Calculated properties

* bare Ru(0001) surface, acetone adsorbed, in-plane cell area 1.01 nm²: r2SCAN+rVV10 E_ads of the molecule (negative = bound) -1.29 eV
* uncovered monoclinic HfO₂ (001), etch step CF4(g) → CF3 (on 1 Hf and 1 O) + F (on 2 Hf) (CF4 breaking its C-F bond), 1.06 nm² slab cell: HSE06-D3(BJ)//r2SCAN+rVV10 (remark: not checked against measurements; the surface is metastable, as it has a lower form) adsorption energy of the unreacted molecule (negative = exothermic) -0.24 eV, energy of the product relative to the separated reactants -2.81 eV
* the reaction Ir(EtCp)(cod)* → Ir(cod)* + (EtCp)* on Ir(211), cod: 1,5-cyclooctadiene: rev-vdW-DF2 (remark: this method puts whole depositions too far uphill) energy of reaction with all species adsorbed separately -1.68 eV
* amorphous Ga-Zn-O with Ga:Zn = 5:1, Ga atom (bonded to 5 O and 1 H; to 4 O without the defect; 1.84 Å from the defect) at an O vacancy holding one H (charge +1; as H on metal; the missing O was bonded to 3 Ga; nearest metals Ga at 1.8 Å, Ga at 2.0 Å, Ga at 2.0 Å, Zn at 3.2 Å and Ga at 3.4 Å): HSE06 on r2SCAN geometries (remark: such values missed their lab check; a learned potential made the glass; includes a lasting rearrangement of the glass) ⁷¹Ga QCC (C_Q) -21.5 MHz
* bare W(110) surface, tetrakis(dimethylamido)molybdenum adsorbed on a full inhibitor layer of acetylacetone (enol) (bound by Hacac → C5H7O2* + ½ H2; 2.7 per nm²), in-plane cell area 1.48 nm²: r2SCAN+rVV10 d(N_mol···H_inh), shortest 2.51 angstrom, precursor Mo height relative to the top of the undisturbed layer (highest heavy atom) 3.9 angstrom, q_Bader of the adsorbed molecule 0.21 e
* gaseous S(OH)⁺, triplet, cation of: hydroxosulfur: PBE0-D3(BJ)//ωB97X-D3(BJ) (remark: the singlet is spin-contaminated, so the true gap is probably about twice this) singlet–triplet splitting ΔE_ST (singlet minus triplet, no ZPE) 0.27 eV
* gas-phase oxidative addition CoCp(CO) + CH3OH → CoH(CH3O)Cp(CO): ωB97X-D3(BJ) entropy of reaction at 298 K and 1 bar -182.1 J/(mol K), ΔZPE_rxn 1.1 kJ/mol
* N at the coincidence interface of Cu(111) with N-terminated WC-type TaN(0001), one solute per 0.66 nm² of interface, lattice-matched at 4:3 surface cells with a 30° twist, mismatch strain of -0.6% and -0.6% taken up by TaN: r2SCAN (remark: not checked against measurements; an idealized interface, with no sites tried inside the TaN; the fracture surfaces are metastable) E_seg,FS (interstitial site in bulk Cu, solute on the Cu fracture surface, negative if favourable) -0.68 eV
* the reaction SiH2N(CH3)2* → SiHN(CH3)2* + H* on Si-terminated CoSi2(111): rev-vdW-DF2 r(Si···H) of the scissile bond in the transition structure 2.15 angstrom, absolute value of the transition-state imaginary frequency, frozen slab 299 cm⁻¹, net Bader charge of the adsorbate at the transition state -0.43 e, ZPE correction to the forward barrier -0.09 eV
* bare W(110) vs. amorphous Si₃N₄, NH₂ and NH densities 4.3 and 4.3 nm⁻², initial uptake of MoCl5 after the inhibitor benzaldehyde (100 Pa; a full layer wherever it stays), under 10 Pa of precursor: transition-state theory on r2SCAN+rVV10 (no better than guessing on published processes) (remark: this method missed its lab check on sticking probabilities; first steps on ideal surfaces, not a film's selectivity; one patch of a glass that a learned potential made; the limits are for a further step that takes 1 s or no time; the slab has a lower form; this approach missed its lab check on selectivity; uptake on Si3N4 may be too high; uptake on W(110) may be too high) lower bound on log10 of the ratio of uptake rates, W(110) to Si₃N₄, at 550 °C -3.0, upper limit of the log10 uptake-rate ratio W(110)/Si₃N₄ at 550 °C 0.3
* 4H-carborundum, carbon divacancy (Vac_C–Vac_C), 4H polytype, charge 0, on the C site with 4 Si at 1.89 Å, atom: Si with 3 C at 1.85 to 1.87 Å, 2.0 Å from the defect: r2SCAN ΔSCF (remark: such values missed their lab check; the frozen core may make Si's shifts 10 to 20% too large) Si 2p BE shift referenced to the same crystallographic site in the pristine host 0.07 eV, ΔE_B(Si 2p) relative to the perfect-crystal Si site average 0.05 eV, initial-state contribution to the Si 2p core-level shift relative to the same site in the perfect crystal 0.66 eV, ΔE_B(Si 2p) due to final-state effects (vs. the same site in the pristine host) -0.59 eV
* elementary step SiBrCl₂* + * → SiBrCl* + Cl* on C54-TiSi₂(111) with Si termination: harmonic transition-state theory on rev-vdW-DF2 (remark: this method missed its lab check on barriers) log10 of the forward rate constant in s⁻¹ at 200 °C 10.6, log10 of the forward rate constant in s⁻¹ at 300 °C 10.9, log10 of the forward rate constant in s⁻¹ at 400 °C 11.2, log10 k_b (s⁻¹ per site, unit coverages) at 300 °C 11.3
* ZrO2 (space group P42/nmc), vanadium (V, which isn't a vacancy) on Zr's site: r2SCAN with HSE06 band edges (remark: a charge may not be stable; such peaks were too low in GaN; this method missed its lab check on levels) emission peak energy for radiative hole capture in charge state 0 1.92 eV
* regular Si-O bond near the interface of nitrided SiO2 on Si(001), 0.9 Å into the amorphous SiO2 from interface 1, total charge 0, reaction: among the atoms of Si-O + H2, a step that breaks H-H and forms Si-H and O-H: RPBE (remark: one path at one site in one model; a more direct path may be much lower; a higher saddle may be missing; not checked against measurements) E_TS − E(site⁰) − E(H₂, gas) 3.07 eV
* Si substituting for Al at the Σ11 (113)[1-10] symmetric tilt grain boundary in L12 Al3Sc, 0.9 solute atoms per nm²: r2SCAN (remark: not checked against measurements) segregation energy from the same sort of site in bulk Al₃Sc (negative if bound) at the most stable site -0.31 eV
* low-density amorphous InGaZnO₄ (5.24 g/cm³), O atom (bonded to 3 Ga at 1.86 to 1.88 Å), pristine structure from quench run 7: r2SCAN with semicore states (remark: such values missed their lab check; a learned potential made the glass) C_Q(¹⁷O) 6.35 MHz